DFT results

Calculations on DEZ adsorbed on the clean Mo(110) surface (coverage 0.89 per nm², intact) with rev-vdW-DF2 (remark: at best metastable, as a reacted form is lower in r2SCAN+rVV10) yield a shortest Zn-Mo bond length between adsorbate and surface of 2.61 angstrom.